HMe-amd adsorbed on Al/Ni-terminated NiAl(110), HMe-amd: N,N'-dimethylacetamidine by detailed balance with unit sticking on rev-vdW-DF2 (remark: this method missed its lab check on binding energies) => log10 k_des (s⁻¹) at 200 °C 6.4, log10 k_des (s⁻¹) at 300 °C 8.8, log10 k_des (s⁻¹) at 400 °C 10.4
initially bare rutile TiO2(110), after adsorbing 7.8 HCl per nm², 1.15 nm² cell by r2SCAN+rVV10 (remark: a rebuilt layer, which a real surface needn't reach; sensitive to the slab's thickness) => ⟨q_Bader⟩, added Cl, CN_Ti = 1 -0.56 e, average Cl–Ti bond length of added Cl bonded to 1 Ti 2.302 angstrom
bare Mo(110) versus α-cristobalite SiO2(101) with 4.9 NH2 per nm², initial uptake of MoCl5 after the inhibitor (dimethylamino)trimethylsilane (100 Pa; a layer with a one-molecule gap in each cell wherever it stays), precursor gas at 10 Pa by transition-state theory on rev-vdW-DF2//r2SCAN+rVV10 (no better than guessing on published processes) (remark: this method missed its lab check on sticking probabilities; first steps on ideal surfaces, not a film's selectivity; the slab has a lower form; this approach missed its lab check on selectivity; uptake on Mo(110) may be too high) => log10 of the uptake rate on Mo(110) over that on aminated cristobalite (250 °C) 0.0, log10 of the uptake rate on Mo(110) over that on aminated cristobalite (400 °C) 0.1, log10 of the uptake rate on Mo(110) over that on aminated cristobalite (550 °C) 0.7
Sc in place of Al paired with O in place of N at the 180° domain wall on (21-30) in wurtzite AlN, an IDB* with a kink every 2½ cells, whose step moves those kinks, charge +1, defect at (0.333, 0.667, 0) and (-0.333, 0.333, 0) of the non-polar parent's cell, one defect per 123 Å² of wall by r2SCAN+rVV10 => distance from O to its nearest bonded neighbour in the preferred domain 1.90 angstrom, Bader charge on O in the energetically favoured domain -1.72 e